First-principles data

An ordered monolayer of the aminosilane C15H33NSi (O-H* + R-SiMe2(NMe2) → O-SiMe2R* + HNMe2, R = undec-10-enyl) on hydroxylated (0001) surface of α-Al2O3 with a bridging OH coverage of 15.3 per nm² was studied in rev-vdW-DF2 (remark: not checked against measurements; a small difference, which magnifies errors), where its reaction energy per added molecule (on going from 2.04 to 2.56 per nm², negative if favourable) equals -0.7 eV and its reaction energy per added molecule (on going from 2.56 to 3.41 per nm², negative if favourable) equals 2.5 eV.
An O atom (of a hydroxyl; neighbours Zn at 2.00 Å (which has 4 O), In at 2.20 Å (5 O), In at 2.22 Å (5 O); H at 1.009 Å; 1.01 Å from the defect) at an O vacancy holding two H (charge +2; as one H on metal and a hydroxyl; the missing O was bonded to 2 In and 2 Zn; nearest metals Zn at 1.9 Å, In at 2.1 Å, Zn at 2.6 Å, In at 3.0 Å and In at 3.6 Å) in amorphous indium-zinc oxide (1:1 In:Zn) was studied in r²SCAN ΔSCF (remark: a learned potential made the glass; without the cell's charged background, about 0.2 eV higher per unit of positive charge), where its core-level O 1s binding-energy shift (relative to its element's mean in the defect-free film) equals 1.59 eV.